DFT results

- InGaZnO4 in a low-density amorphous state at 4.75 g/cm³, O atom (bonded to 1 In, 2 Ga and 1 Zn at 1.88 to 2.23 Å), no defects, quench #4: DFT (r2SCAN) (remark: such values missed their lab check; a learned potential made the glass) C_Q (e²qQ/h) of ¹⁷O 3.94 MHz, quadrupole asymmetry parameter η 0.56